{"formula": "SnSb2Te4", "sg": "R-3m", "case": "p-type conduction", "xc": "HSE06+SOC", "maximum PF/τ at room temperature [×10¹⁰ W/(m K² s)]": 26, "maximum PF/τ at 600 K [×10¹⁰ W/(m K² s)]": 52, "maximum PF/τ at 900 K [×10¹⁰ W/(m K² s)]": 76}